Simulation summary

[PBEsol] TiNi2Si3 (R3m), at 4.5 GPa: density of states within about 0.2 eV of the Fermi energy = 0.283 states/eV per atom
[PBEsol] Cd₄Cu₃ (I4/mmm): density of states within about 0.2 eV of the Fermi energy = 0.260 states/eV per atom
[LDA] Ir8Ni (I4/mmm), +1% biaxial strain in the (110) plane: density of states within about 0.2 eV of the Fermi energy = 1.138 states/eV per atom
[PBEsol] Co₄Pt₃Mn₂ (C2/m), -3.6% biaxial strain in the (001) plane, other dimensions held (remark: doubtful): density of states within about 0.2 eV of the Fermi energy = 1.199 states/eV per atom, spin polarization P close to the Fermi level = 32.23 %, highest spin magnetic moment among all atomic sites = 2.467 μ_B, E_strained − E_unstrained = 4.355 meV/atom, ⟨σ_∥⟩ (tension positive) = -14.50 GPa
[r2SCAN] MnPtFeSn (F4̄3m), at 4 GPa: density of states within about 0.2 eV of the Fermi energy = 0.500 states/eV per atom, average Fermi velocity = 4.687 10⁵ m/s, spin polarization P close to the Fermi level = -4.02 %, highest spin magnetic moment among all atomic sites = 3.588 μ_B
[rev-vdW-DF2] Ge₃SSe₃Te₂ (Cm): density of states within about 0.2 eV of the Fermi energy = 0.392 states/eV per atom
[WC] NbMoF₆ (Fm3̄m): density of states within about 0.2 eV of the Fermi energy = 0.578 states/eV per atom, spin polarization P close to the Fermi level = -100 %, highest spin magnetic moment among all atomic sites = 2.072 μ_B
[r2SCAN] ZrSnSe₄, free-standing 2D crystal, -1% biaxial strain in its plane: density of states within about 0.2 eV of the Fermi energy = 0.138 states/eV per atom, E_strained − E_unstrained = 2.189 meV/atom, mean normal membrane stress (tension positive) = -0.797 N/m
[HISS] CoPtNi2Si4 (I4mm), +1.2% biaxial strain in the (001) plane: density of states within about 0.2 eV of the Fermi energy = 0.175 states/eV per atom, E_strained − E_unstrained = 3.270 meV/atom, ⟨σ_∥⟩ (tension positive) = 3.958 GPa
[LDA (VWN)] UPtPb (P6̄2m): density of states within about 0.2 eV of the Fermi energy = 2.761 states/eV per atom, spin polarization P close to the Fermi level = 80.71 %, highest spin magnetic moment among all atomic sites = 2.264 μ_B
[LDA+SOC] CaYAu₂Ga₄ (Amm2): density of states within about 0.2 eV of the Fermi energy = 0.255 states/eV per atom
[rVV10] TiMnFePt (F4̄3m), +1.5% biaxial strain in the (001) plane: density of states within about 0.2 eV of the Fermi energy = 0.483 states/eV per atom, average Fermi velocity = 2.960 10⁵ m/s, spin polarization P close to the Fermi level = 45.88 %, highest spin magnetic moment among all atomic sites = 3.377 μ_B, magnetocrystalline anisotropy K per atom (K > 0 for an easy axis) = -0.033 meV/atom, magnetocrystalline anisotropy energy per unit volume (positive values favor an easy axis) = -0.363 MJ/m³
[r2SCAN] SnGeSi4C4 (Cm), -2.4% biaxial strain in the (010) plane: density of states within about 0.2 eV of the Fermi energy = 0.057 states/eV per atom, ⟨σ_∥⟩ (tension positive) = -9.549 GPa
[LDA (VWN)] Ni₂In₃ (P3̄m1): density of states within about 0.2 eV of the Fermi energy = 0.339 states/eV per atom
[LDA] BaSrHgGe (F4̄3m): density of states within about 0.2 eV of the Fermi energy = 0.124 states/eV per atom
[r2SCAN] Al₄W₅ (I4/mmm): density of states within about 0.2 eV of the Fermi energy = 0.575 states/eV per atom